Simulation summary

formula & space group & theory & remark & formation energy from the elements [eV/atom] \\
\hline
Pd1 Pt1 Ta2 & Cmmm & LDA & - & -0.51 \\
Cu1 Mg1 P2 Sc1 & P3m1 & AM05 & doubtful: it includes the strain energy of another functional's geometry & -0.82 \\
Mg2 S2 Se1 Te3 Zn4 & C2 & LDA & - & -0.69 \\
Ti2VPd & P42/mmc & r2SCAN & - & -0.28 \\
Ca3PtO4 & I4/mmm & HSE06 & - & -2.26 \\
LaYRhGe & Amm2 & HSE06 & - & -0.98 \\
Al4 In1 P5 & R3m & PET-OMat-S (machine-learned potential) & - & -0.53 \\
B1 Ga3 P4 & Pmm2 & r²SCAN+D3(BJ) & doubtful: it includes the strain energy of another functional's geometry & -0.37 \\
MgRhCuGa & Pmmm & PBEsol & - & -0.38 \\
Ca1 Ge1 Se2 & Pm & PBEsol & - & -1.13 \\
In1 Li1 Se2 & R-3m & HSE06 & - & -0.93 \\
B1 In4 P1 Sb4 & R3m & HSE06 & - & 0.06 \\
Te2 Ti6 Zn1 & P-62m & AM05 & - & -0.41 \\
PdPt3Al8 & Pm-3m & PBEsol & - & -0.82 \\
Pt2PdAl & Fmmm & r²SCAN+SOC & - & -0.69 \\
H6 In1 Li1 Ru1 & P312 & SevenNet-0+D3(BJ) (machine-learned potential) & - & -0.18 \\